ordered W0.5Mo0.5Pt2, (110) thin film, about 8 Å thick, with V for the outermost Mo by HSE06 hybrid DFT → work function φ 4.97 eV
LaPtSbO6 [P312], neutral vacancy on the antimony sublattice (V_Sb), 54-atom cell by r2SCAN meta-GGA → average outward breathing displacement of the defect's nearest neighbours 0.272 Å, greatest distance moved by any host atom 0.299 Å
ZrPdIn2 [Cmcm], (001) surface, 10.4 Å film by r2SCAN+SOC → density of states within about 0.2 eV of the Fermi energy 0.592 states/eV per atom
Ba2ZnSi2O7 [C2/c], chlorine on the oxygen site (Cl_O) (site 4 of 4), 1 in 14 by AM05 (remark: doubtful) → total spin moment per cell 0.000 μB, maximum spin magnetic moment on a single atom 0.000 μB
InAl4PAs4 [Cm] by DFT (PBEsol) → incompressibility 71 GPa
MgPb4S4Se (100) surface [Imm2], 4.1 Å film by HSE06 hybrid DFT → electron affinity 2.70 eV
Ti2WAl9 [Fmmm] by PET-OMAD-S (machine-learned potential) → incompressibility 116 GPa
Ba2GaSe (001) surface [Cmcm], 9.1 Å film by vdW-DF-cx → computed band gap 0.00 eV
Pb3CdSn3Te7 [P1], neutral cadmium-on-tellurium antisite defect (Cd_Te) (site 4 of 7), 28-atom cell, from the pure elements by SOGGA (remark: doubtful: it includes the strain energy of another functional's geometry) → defect formation enthalpy ΔHf 1.98 eV
PtPd (11-20) surface [P-6m2], 12.2 Å film by EAM (force field) → surface formation energy 2.20 J/m2
NpSeO5, two-dimensional (2D) nanosheet by SOGGA → electron affinity 5.43 eV
ordered AlP0.25As0.25Sb0.5 (010) surface [Cm], 10.4 Å film by TASK → ionization energy 5.44 eV